Simulation summary

With r2SCAN+rVV10, we obtain for the (10-1) surface of InAsS (P21/m) (ending in S over As) a surface energy of 0.5 J/m2.
With r²SCAN, we obtain for the orthorhombic perovskite praseodymium orthogallate(001) surface (top layer 2 O, then O) an outer atoms move out from slab middle (O) of -0.24 Å.
Calculations on oxygen on the selenium site in monoclinic TeSe₅ (C2, #5) (Wyckoff 4c, x = 0.11, y = 0.62, z = 0.82, in the chemical potential limit that most favors the defect) with r2SCAN+rVV10 with HSE06 band edges yield a formation energy with Fermi level in mid gap of 1.30 eV.
Calculations on an interstitial hydrogen atom in beta-lead(II) tellurite with r2SCAN with HSE06 band edges yield a unpaired electrons (charge +1) of 0.00, a unpaired electrons (charge 0) of 1 and a unpaired electrons (charge -1) of 0.00.
With r²SCAN, we obtain for the tetragonal Ta₄Fe₄Si₇(101) surface (I4/mmm, #139) (top layer half a plane of Ta₂Si₂, then 2 Fe) a work function of 4.2 eV.
Calculations on interstitial Mo in ZrO2 (P42/nmc) with r2SCAN with HSE06 band edges (remark: further charges may be stable) yield a unpaired electrons (charge +6) of 0.00, a unpaired electrons (charge +5) of 1, a unpaired electrons (charge +3) of 1 and a unpaired electrons (charge +2) of 0.00.
With r2SCAN+U, we obtain for the orthorhombic cobalt(II) orthovanadate(110) surface (Cmc2₁, #36) (top layer O, then half a plane of O and CoVO) a surface energy of 0.9 J/m2.
With r2SCAN+rVV10, we obtain for the antifluorite rubidium(I) oxide(111) surface (Fm3̄m, #225) (top layer Rb, then O) (remark: The ionisation energy lies outside the usual range, so it may be wrong) a surface energy of 0.3 J/m2.
With r2SCAN+rVV10 with HSE06 band edges, we obtain for a missing mercury atom in monoclinic Mg₂HgTe₃ (Cc, #9) (at the chemical potential limit most favorable to the defect) (remark: further charges may be stable) a formation energy with Fermi level in mid gap of 1.44 eV.
With r²SCAN, we obtain for the fcc calcium metal(111) surface (Fm3̄m, #225) (top layer Ca, then Ca) an outer atoms move out from slab middle (Ca) of -0.05 Å.
With HSE06, we obtain for the tetragonal Cd₄BeSe₅(132) surface (I4̄, #82) (top layer Se, then Cd₄BeSe₃, from the bulk band edges) an electron affinity of 4.3 eV.
Calculations on a missing selenium atom in monoclinic Ag₂CdSiTe₂Se₂ (C2, #5) (at the chemical potential limit most favorable to the defect) with r2SCAN+rVV10 with HSE06 band edges yield a formation energy with Fermi level in mid gap of 1.16 eV.